Computed values

compound  space group  case  functional  result
tetragonal Ta4ZnB  P4/mcc, tetragonal  compare: mixture  LDA  V_LDA 14.45 Å^3/atom; E_f (LDA) -0.321 eV per atom
trigonal Ti4CrGe3  P-31m, trigonal  -  r2SCAN  ρ 6.24 g/cm3; signed distance to the hull of all other phases (positive above) 23 meV per atom; atomization energy per atom 4.86 eV per atom; DOS(E_F) 0.49 per eV per atom
orthorhombic MoRhP  Pnma, orthorhombic  -  r2SCAN  volume 13.6 Å^3/atom
As2S5  Fdd2  -  diffusion Monte Carlo on cohesion (with LDA's fixed nodes)  diffusion Monte Carlo cohesive energy 2.94 eV per atom